Calculated properties

[vdW-DF3-opt2] Ta₅W₃ (No. 229): formation energy from the elements = -0.07 eV atom⁻¹
[DFT-r2SCAN] Ba₄CaZn (No. 123), (101) surface, 8.0 Å film: surface energy σ = 0.45 J/m^2
[HSE12] AuZn₂Ga (No. 123), (110) surface, 4.9 Å film: DOS within ~0.2 eV of E_F = 0.236 states/eV per atom
[r2SCAN+D3(BJ)] Ni2SnTe2 (P63/mmc): mean atomic volume = 20.4 Å³/atom
[r2SCAN+D4] Bi₂Sb₄SeTe₈ (No. 12), 2D form, 1 layer: ionization potential = 5.14 eV
[DFT-HSE06] D019 MoCo₃ (No. 194), Cd incorporated on the Mo sublattice, 1 in 6 (remark: doubtful: the cell isn't fully relaxed): DOS within ~0.4 eV of E_F = 0.473 states/eV per atom, spin polarisation in the vicinity of the Fermi level = 3.71 %, net μ_spin per cell = 34.27 Bohr magnetons, maximum local spin moment = 2.090 Bohr magnetons
[DFT-HSE06] SrAuZnGa₂ (No. 119), neutral Au monovacancy, 25-atom cell: DOS within ~0.4 eV of E_F = 0.381 states/eV per atom
[DFT-r2SCAN] Hf2RuRh (Fm-3m), (110) surface, 4.6 Å film: surface energy σ = 1.88 J/m^2
[DFT-r2SCAN] NbIr₅ (No. 10): DOS within ~0.4 eV of E_F = 0.637 states/eV per atom, Voigt–Reuss–Hill shear modulus = 211.8 GPa, Hill Young's modulus E_H = 527.2 GPa, ν_VRH = 0.244, longitudinal wave speed c_L in a polycrystal = 5.610 km/s, polycrystalline transverse sound velocity = 3.262 km/s
[rMS-RPBEl] V2W2B3C (Cm): DOS within ~0.4 eV of E_F = 0.453 states/eV per atom
[SevenNet-0 (machine-learned potential)] Fe₆GeGa (No. 187): bulk elastic modulus = 112 GPa
[DFT-HSE06] HgZn2S3 (Cmc21), (110) surface, 7.6 Å film: conduction band minimum below the vacuum level = 3.82 eV
[EV93] Cd₆S₄SeTe (No. 1), Zn incorporated on the Cd sublattice (next to 3 S and 1 Se), 1 in 24: theoretical largest spacing between adjacent energy levels near the Fermi level = 0.961 eV, theoretical electronic gap between occupied and empty levels = 0.961 eV
[DFT-HSE06] Bi₂Sb₂S₃Te₃, 2D form: ionization potential = 5.39 eV
[r2SCAN+D3(BJ)] ScHfTe4 (P2/m): formation energy from the elements = -1.06 eV atom⁻¹
[DFT-HSE06] CsIrS₂ (No. 194), (112̄0) surface, 5.6 Å film (remark: doubtful: it includes the strain energy of another functional's geometry): surface energy σ = 0.72 J/m^2
[DFT-HSE06] WTaAs3 (C2/m), (001) surface, 8.0 Å film: DOS within ~0.2 eV of E_F = 0.380 states/eV per atom
[DFT-HSE06] TaAu₅ (No. 12), (100) surface, 17.9 Å film: theoretical band gap = 0.00 eV
[vdW-DF-C09] Cr2Rh3Zn (P4/mmm): DOS within ~0.2 eV of E_F = 1.076 states/eV per atom, spin polarisation in the vicinity of the Fermi level = 80.58 %, maximum local spin moment = 2.332 Bohr magnetons
[N12] RhClI₂, Te incorporated on the I sublattice in a sheet, 1 in 16 (remark: doubtful): ionization potential = 5.36 eV
[r2SCAN+SOC] FeSi-type PtAl (remark: doubtful): DOS within ~0.4 eV of E_F = 0.185 states/eV per atom
[HSE12s] Hf₈Ni₆CuAu (No. 8): DOS within ~0.4 eV of E_F = 0.539 states/eV per atom
[DFT-HSE06] SrAu₂SiSe₄ (No. 23), (100) surface, 9.8 Å film: theoretical band gap = 2.58 eV
[DFT-PBEsol] RhNi₄Cu₄ (No. 139): elastic stiffness c13 = 176.7 GPa, elastic stiffness c33 = 263.0 GPa, elastic stiffness c44 = 119.0 GPa, maximum local spin moment = 0.132 Bohr magnetons, ν_VRH = 0.331, longitudinal wave speed c_L in a polycrystal = 5.636 km/s